DFT results

Within r2SCAN+rVV10, TlCaF3 [Imma] is found to have a density of 5.87 g/cm³, an energy above competing phases of 42 meV/atom and a cohesive energy of 4.73 eV/atom.
Within r2SCAN+rVV10, ZrRe [Pm-3m] is found to have a density of 13.04 g/cm³, a cohesive energy of 7.21 eV/atom and a states at Fermi level of 0.62 per eV per atom.
CaAgAs [Pnma] was studied in DFT (r2SCAN), where its density equals 5.75 g/cm³, its energy above competing phases equals 14 meV/atom and its cohesive energy equals 3.50 eV/atom.
SrPd2Bi2 [P4/nmm] was studied in r2SCAN+rVV10, where its density equals 9.48 g/cm³, its energy above competing phases equals 6 meV/atom, its cohesive energy equals 3.82 eV/atom and its states at Fermi level equals 0.45 per eV per atom.